First-principles data

Zn3AsBr2I (space group Pm), neutral I interstitial, 28-atom cell, from the pure elements | SevenNet-l3i5 (machine-learned potential) | defect formation energy: 0.49 eV
BaMgAgGe2 (space group I-4m2), Zn substituting for Ge, 1 in 18 | r2SCAN+D3(BJ) | D(E) averaged from about 0.4 eV below to about 0.4 eV above EF: 0.269 states/eV per atom
Mg2ZnN2 (space group C2/m), neutral Cu interstitial, 40-atom cell | TASK | theoretical largest energy gap near the Fermi level: 0.939 eV | theoretical HOMO-LUMO energy gap ΔEHL: 0.000 eV
Ba₂ScTiO₆ (space group Fm3̄m) | vdW-DF-cx | D(E) averaged from about 0.4 eV below to about 0.4 eV above EF: 0.659 states/eV per atom | maximum local spin moment: 0.013 μ_B